Calculated properties

Q: What does PBEsol on HSE06 geometries give for Ru on Ga's site in wurtzite GaN [P63mc] (charge +2, spin 1/2, about Cs symmetry, nucleus: Ga with 4 N at 1.92 to 2.07 Å, 3.19 Å from the atom with the most spin)?
A: The e²qQ/h for ⁶⁹Ga is 36.7 MHz and the spin-up minus spin-down electron count in the atom's Voronoi cell is 0.014 electrons.